DFT results

ZnZr4S8 (R-3m) was studied in HSE06, where its computed bandgap equals 0.00 eV. Within r²SCAN, MgPdPt2 (P4/mmm, #123) is found to have a computed bandgap of 0.00 eV. Within r2SCAN+rVV10, Ba3H4S5 (P-3m1, #164) is found to have a computed bandgap of 3.15 eV. Cl6CoCuK2 (P-1, #2) was studied in HSE06, where its computed bandgap equals 2.44 eV. CoNa5O4 (Pbca, #61) was studied in HSE06, where its computed bandgap equals 3.09 eV. Within HSE06, BaNNb3O7 (Cm, #8) is found to have a computed bandgap of 2.16 eV. Mg2OS (Pmmn, #59) was studied in HSE06, where its computed bandgap equals 4.36 eV. MnSe8V3 (P63mc, #186) was studied in HSE06, where its computed bandgap equals 0.00 eV. Within r2SCAN+U, FrNpBr6 (R-3m) is found to have a computed bandgap of 0.81 eV. Within HSE06, Bi2HgSr2 (Cmc21, #36) is found to have a computed bandgap of 0.00 eV. Within HSE06, As2O8Zn3 (P21/c, #14) is found to have a computed bandgap of 4.16 eV. B2PtRh3 (Pm, #6) was studied in r²SCAN, where its computed bandgap equals 0.00 eV. Within HSE06, Ag3CsGd2Te5 (Cmcm, #63) is found to have a computed bandgap of 1.61 eV. Bi2Sr2Te5 (P-3m1, #164) was studied in r2SCAN+rVV10, where its computed bandgap equals 0.86 eV. Ag2CoF5 (Pbam, #55) was studied in HSE06, where its computed bandgap equals 0.00 eV. Within r²SCAN, Ba2CaZn (P4/mmm, #123) is found to have a computed bandgap of 0.00 eV. Ca2LaTi2O7 (I4/mmm) was studied in HSE06, where its computed bandgap equals 0.00 eV. F6LiPa (R-3, #148) was studied in HSE06, where its computed bandgap equals 6.69 eV. Br2CeCs2S2 (I4/mmm, #139) was studied in HSE06, where its computed bandgap equals 1.33 eV. Within r2SCAN+U+rVV10, Br6K4Ni (R-3c, #167) is found to have a computed bandgap of 2.77 eV. Pd2Sc3Y (Pmc21, #26) was studied in r²SCAN, where its computed bandgap equals 0.00 eV. Within r2SCAN+rVV10, Rb2MnSiTe4 (I-42m) is found to have a computed bandgap of 1.41 eV. AgSbSnTe3 (P21/m, #11) was studied in HSE06, where its computed bandgap equals 0.59 eV. Ti3MnPd12 (P4/mmm) was studied in r²SCAN, where its computed bandgap equals 0.00 eV.